Computed values

SnSe2 in C2/c
functional: r2SCAN meta-GGA
calculated density: 4.635 g/cm³
mean distance to the closest neighbouring atom: 2.538 angstrom
lattice parameter a: 9.956 angstrom
length of lattice vector b: 17.99 angstrom
c-axis lattice parameter: 10.00 angstrom
∠(a, c) of the conventional cell: 117.7 °
experiment: SnSe2 (trigonal, P-3m1): density 6.01 g/cm³

half-Heusler MgCuSb in F-43m, +3% biaxial strain in the (001) plane
functional: PBEsol+D3(BJ)
computed bandgap energy: 0.00 eV

RuGe4 in P3121
functional: SevenNet-0 (machine-learned potential)
Hill-averaged shear modulus GH: 10.76 GPa
Hill Young's modulus EH: 31.09 GPa
C11: 103.7 GPa
C12: 82.29 GPa
C13: 89.84 GPa
C33: 117.3 GPa

In2Ga3N4Sb in R3m
functional: SCAN
computed bandgap energy: 0.00 eV

Ta6V2Pd in Immm, +0.5% uniaxial deformation along [010]
functional: r2SCAN meta-GGA
V/N: 16.7 Å³ per atom

Cu2CrGaO4 in P-3m1, all spins aligned parallel
functional: N12
remark: doubtful: the cell isn't fully relaxed
V/N: 10.8 Å³ per atom

PdAu5Zn4 in Cmmm
functional: PET-OMat-S (machine-learned potential)
Hill-averaged shear modulus GH: 21.24 GPa
Hill Young's modulus EH: 60.19 GPa
polycrystalline Poisson's ratio ν (Hill average): 0.417
vL (polycrystal): 3.275 km s⁻¹
transverse elastic wave velocity in the polycrystal: 1.238 km s⁻¹
Debye temperature from elastic constants: 165.2 K

PbGe2Si5 in Pmm2
functional: r2SCAN meta-GGA
lattice parameter a: 3.998 angstrom
length of lattice vector b: 4.002 angstrom
c-axis lattice parameter: 11.39 angstrom
calculated density: 4.489 g/cm³
mean distance to the closest neighbouring atom: 2.428 angstrom
minimum first-shell distance around Ge: 2.414 angstrom